Simulation summary

## monoclinic HfO2 [P21/c], Li on Hf's site, charge -3, C1 symmetry
r2SCAN meta-GGA results
defect bond length d_Li-O (shortest): 1.937 Å
total magnetic moment (spin contribution): 0 μB